Simulation summary

crystal; system; theory; remark; log10 surface reaction rate constant (s⁻¹, from the adsorbed state, 100 °C); log10 surface reaction rate constant (s⁻¹, from the adsorbed state, 200 °C); log10 surface reaction rate constant (s⁻¹, from the adsorbed state, 300 °C); log10 surface reaction rate constant (s⁻¹, from the adsorbed state, 400 °C)
OH-terminated α-cristobalite SiO₂(101) with 4.9 OH nm⁻² as single silanols; reaction O-H* + BCl3 + NMe3 → O-BCl2* + NMe3·HCl (first ligand exchange), in-plane supercell area of 1.63 nm²; transition-state theory on r2SCAN+rVV10; "this method missed its lab check on barriers; a higher saddle may lie on the way; other bonds change too"; 3.1; 5.5; 7.1; 8.2